DFT results

Cs2(PF6)I (P312); r2SCANh; total magnetic moment per atom 0.00 μ_B/atom
K3NbSe4 (Cmc21); GGA-PBE; formation energy per atom -1.12 eV per atom
La2WH6 (Fm-3m); r2SCANh; theoretical band-gap energy 0.50 eV
Cr2Co4GeSi (P4/mmm); GGA-PBE; density ρ 7.96 g/cm^3; decomposition energy (negative if stable) 14 meV/atom; E_coh 4.78 eV per atom; DOS(EF) 0.62 per eV per atom
La4CuFe3O12 (P-1); PBE+U; maximum local moment m_max 3.82 Bohr magnetons; magnetic polarization J 0.14 T; energy of the lowest non-ferromagnetic order relative to the ferromagnetic state -110 meV per magnetic atom
NaCl-type TbP; GGA-PBE (remark: 4f moments left out); total magnetic moment per atom 0.00 μ_B/atom
Cs2TeSe4 (Cmcm); G0W0 with spin-orbit coupling; theoretical band-gap energy 1.98 eV
RuBe2 (P-62m), no spin; r²SCAN; formation energy per atom -0.43 eV per atom
LiAlSe2 (Pmc21); HSE; formation energy per atom -1.23 eV per atom
CsMnScSe3 (Cmcm); r2SCAN+rVV10; theoretical band-gap energy 1.74 eV
C2N4TeS (P21); r2SCAN+D4; formation energy per atom 0.45 eV per atom
Cs5BiTe (Pm); GGA-PBE; average volume per atom 74.4 Å3/atom